{"formula": "gaseous La(allyl)3", "case": "name: tris(allyl)lanthanum", "xc": "ωB97M-V//ωB97X-D3(BJ)", "La 5d contribution to the orbital occupied by the extra electron at the optimized anion geometry [%]": 57, "C 2p contribution to the orbital occupied by the extra electron at the optimized anion geometry [%]": 22, "La 6s contribution to the orbital occupied by the extra electron at the optimized anion geometry [%]": 14, "added-electron orbital character not attributable to occupied free-atom shells (geometry-optimized anion) [%]": 4, "r_rms of the extra electron's orbital in the relaxed anion [Å]": 2.6}